Calculated properties

According to PBEsol on HSE06 geometries, Tc at the Ti position in rutile TiO$_2$ (charge -2, spin 3/2, about Cs symmetry, nucleus: O with 2 Ti at 1.86 to 1.95 Å and 1 Tc at 2.06 Å, 2.06 Å from the atom with the most spin, mean of 2 alike) (remark: this charge is never the stable one) has an isotropic hyperfine interaction with the oxygen-17 nucleus of -0.88 MHz, an axial component of the ¹⁷O hyperfine tensor, (A∥ − A$_{iso}$)/2 of -1.73 MHz, an eQV_zz/h at the ¹⁷O nucleus of -2.53 MHz and a spin-up minus spin-down electron count in the atom's Voronoi cell of 0.043 electrons.
According to r²SCAN+rVV10//rev-vdW-DF2, the bond-breaking step CH$_3$CH$_2$OH* → CH$_2$CH$_2$OH* + hydrogen adatom on molybdenum (110) with a preadsorbed N(CH$_3$)$_2$ density of 4.5 nm⁻² (1.12 nm² cell) (remark: not checked against measurements; the layer rearranges into a higher form than its reference, and a lower one may exist) has a reaction energy with each species adsorbed separately of -0.33 eV.
According to rev-vdW-DF2, cyclo-CH$_2$CH$_2$CH$_2$CH$_2$CH$_2$CH$_2$CHCH adsorbed on Ir(100) (remark: this method missed its lab check) has a binding energy to the surface (negative if bound) of -2.04 eV and a formation energy ΔE$_f$ with respect to gaseous CH$_4$ and H$_2$ of 4.82 eV.
According to LAK on r²SCAN geometries, a Ga atom (with a share of the trapped electrons; neighbours O at 1.86, 1.89 and 1.91 Å; nearest metal Ga at 2.67 Å; 1.63 Å from the defect) at an O vacancy (charge 0; the missing O was bonded to 3 Ga; nearest metals Ga at 1.6 Å, Ga at 1.7 Å, Ga at 2.3 Å, Ga at 2.9 Å and Ga at 3.1 Å) in amorphous oxide of In and Ga in the atomic ratio 1:2 (remark: such values missed their lab check; a learned potential made the glass) has a quadrupole interaction constant C_Q of the ⁷¹Ga nucleus of -12.4 MHz and a quadrupolar asymmetry parameter η$_Q$ of 0.53.
According to r²SCAN+rVV10, a shorted capacitor of polar (Pca21) Hf0.5Zr0.5O2 (001) between Ta-ended TaN(111) electrodes (8 cation planes thick, ordered alloy, rock-salt TaN strained to fit the film, abrupt single-domain model, polarization counted from cubic fluorite, with 1 O added for each outermost cation at its top interface, polarized away from the top interface, planes counted from the interface that the polarization points away from) (remark: not checked against measurements) has an out-of-plane polar off-centering of cations relative to anions in cation plane 7 of 0.33 Å.
At the LDA level, (Sc_Mg)_1(Li_Mg)_1 in rock-salt MgO, 16-f.u. cell (lowest arrangement found, stress-free, space group I4/mmm, pseudocubic axes a ≤ b ≤ c, single domain at 0 K and fixed strain) (remark: not checked against measurements; r2SCAN+rVV10 misses the rise in permittivity seen in real (Be,Mg)O films) shows an effective dielectric constant along the c axis over a ±1 MV/cm field range of 10.8, an induced polarization along c at 1 MV/cm of 0.87 μC/cm2 and an energy storage density at 1 MV/cm along c of 0.43 J/cm³.
According to r²SCAN+rVV10//rev-vdW-DF2, H atom transfer from adsorbed CNH$_2$ to the Al-terminated NiAl(100) surface, leaving CNH* (remark: not checked against measurements) has a reaction energy with each species adsorbed separately of -0.98 eV.
According to LAK on r²SCAN geometries, a Ga atom (bonded to 4 O; 3.15 Å from the defect) at interstitial H (charge -1; as a hydroxyl; nearest metals In at 2.4 Å, Ga at 2.4 Å, Ga at 2.5 Å, Ga at 2.8 Å and Ga at 3.1 Å) in amorphous In-Ga oxide (In:Ga = 1:1) (remark: such values missed their lab check; a learned potential made the glass; it may ionize in a larger cell; metals trap two of the electrons, and in HSE06 such forms are almost never as stable as charge +1) has a quadrupole interaction constant C_Q of the ⁷¹Ga nucleus of 16.0 MHz.